First-principles data

transition-state theory on rev-vdW-DF2//r²SCAN+rVV10 predicts that (cyclopentadienyl)tris(dimethylamido)hafnium adsorbed on a full inhibitor layer of pyrrole (bound by pyrrole → C4H4N* + ½ H2; 4.0 per nm²), less one molecule per cell, on clean Cu(111) (1.48 nm² slab cell, gas phase at 10 Pa) (remark: not checked against measurements; with estimated vibrations) has a lg θeq for molecular adsorption at 250 °C, with no reactions considered of -6.9.
transition-state theory on r²SCAN+rVV10 gives tetrakis(dimethylamido)hafnium adsorbed on a full inhibitor layer of acetylacetone (enol) (bound by Hacac → C5H7O2* + ½ H2; 2.5 per nm²), less one molecule per cell, on clean Ru(0001) (1.57 nm² slab cell, gas phase at 10 Pa) (remark: not checked against measurements; with estimated vibrations) a lg θeq for molecular adsorption at 250 °C, with no reactions considered of -6.0.
transition-state theory on HSE06-D3(BJ)//r²SCAN+rVV10 predicts that N,N-dimethylaniline adsorbed on amorphous Si3N4 with 4.3×10¹⁴ cm⁻² NH2 and 4.3×10¹⁴ cm⁻² NH (1.16 nm² slab cell, gas phase at 10 Pa) (remark: not checked against measurements; one patch of a glass that a learned potential made; the reference surface relaxed to a lower form; the slab has a lower form) has a lg θeq for molecular adsorption at 250 °C, with no reactions considered of -5.6.
transition-state theory on r²SCAN+rVV10 predicts that MoCl5 adsorbed on a full inhibitor layer of butanoic acid (bound by nPrCOOH + OH* → C4H7O2* + H2O; 4.5 per nm²) on a-Al2O3 slab with 7.2 surface OH per nm² (1.11 nm² slab cell, gas phase at 10 Pa) (remark: not checked against measurements; one patch of a glass that a learned potential made; the slab has a lower form; with estimated vibrations) has a lg θeq for molecular adsorption at 400 °C, with no reactions considered of -9.3.
transition-state theory on rev-vdW-DF2//r²SCAN+rVV10 predicts that H2O adsorbed on a full inhibitor layer of bis(dimethylamino)dimethylsilane (bound by SiMe2(NMe2)2 → SiC6H17N2* + ½ H2; 0.7 per nm²) on clean Co(0001) (1.47 nm² slab cell, gas phase at 10 Pa) (remark: r2SCAN+rVV10 missed its lab check on layers' densities and losses) has a lg θeq for molecular adsorption at 250 °C, with no reactions considered of -7.5.
transition-state theory on HSE06-D3(BJ)//r²SCAN+rVV10 predicts that H2 adsorbed on amorphous Ta2O5 at a coverage of 4.7 OH/nm² after conversion of one O-H* site to O-Ru(EtCp)* by Ru(EtCp)₂ with release of EtCpH (1.27 nm² slab cell, gas phase at 10 Pa) (remark: not checked against measurements; one patch of a glass that a learned potential made; the adsorbed molecule has a nearly broken bond; the slab has a lower form) has a lg θeq for molecular adsorption at 250 °C, with no reactions considered of -6.1.
transition-state theory on r²SCAN+rVV10 predicts that methylsilane adsorbed on bare Si(100), with buckled dimers (p(2×2)) (1.18 nm² cell, gas at 10 Pa) has a lg θeq for molecular adsorption at 250 °C, with no reactions considered of -6.1.
transition-state theory on HSE06-D3(BJ)//r²SCAN+rVV10 predicts that RuO4 adsorbed on a full inhibitor layer of 1,3-dimethylimidazol-2-ylidene (bound by IMe + H* → C5H9N2*; 0.7 per nm²) on methylated amorphous SiO2 with 2.8 Si-CH3/nm² and 1.4 OH/nm² (model of SiOCH) (1.45 nm² slab cell, gas phase at 10 Pa) (remark: not checked against measurements; one patch of a glass that a learned potential made; the slab may have a lower form; with estimated vibrations) has a lg θeq for molecular adsorption at 250 °C, with no reactions considered of -7.6.